HfCp(NMe2)3 adsorbed on amorphous SiO2 with 4.1 F per nm², coverage 0.69 per nm², intact by r2SCAN+rVV10 (remark: one small patch, and a learned potential made the glass; the surface is metastable, as it has a lower form) -> shortest Hf-O bond length between adsorbate and surface 2.27 Å, shortest N-Si bond length between adsorbate and surface 1.86 Å, largest change in d(Hf–N) from the free to the adsorbed molecule 0.336 Å, largest change in d(Hf–C) from the free to the adsorbed molecule -0.082 Å, largest change in d(C–N) from the free to the adsorbed molecule 0.046 Å
HfCp(NMe2)3 adsorbed on bare RuO2(110), coverage 0.85 per nm², intact by r2SCAN+rVV10 (remark: the slab's magnetism is unchecked; the slab's magnetism is probably much exaggerated; at best metastable, as a reacted form is lower in r2SCAN+rVV10) -> shortest Hf-O bond length between adsorbate and surface 2.08 Å, shortest H-Ru bond length between adsorbate and surface 1.91 Å, largest change in d(Hf–N) from the free to the adsorbed molecule 0.328 Å, largest change in d(Hf–C) from the free to the adsorbed molecule 0.103 Å, largest change in d(C–H) from the free to the adsorbed molecule 0.062 Å
Hf(NMe2)4 adsorbed on Si0.5Ge0.5(100), with OH on each dimer's Si and H on its Ge, on alternate sides of the row, coverage 0.82 per nm², intact by r2SCAN+rVV10 (remark: one random arrangement of the alloy; at best metastable, as a reacted form is lower in r2SCAN+rVV10) -> shortest Hf-O bond length between adsorbate and surface 2.19 Å, shortest N-Si bond length between adsorbate and surface 1.90 Å, largest change in d(Hf–N) from the free to the adsorbed molecule 0.270 Å, largest change in d(C–N) from the free to the adsorbed molecule 0.037 Å
HfI₄ on a (2×2)-O overlayer at hcp hollows on Ru(0001), θ_O = 1/4 ML, coverage 0.99 per nm², intact by vdW-DF2 (remark: partly dissociated, with a bond stretched by over 18%; a bond of the surface opens) -> shortest Hf-O bond length between adsorbate and surface 1.93 Å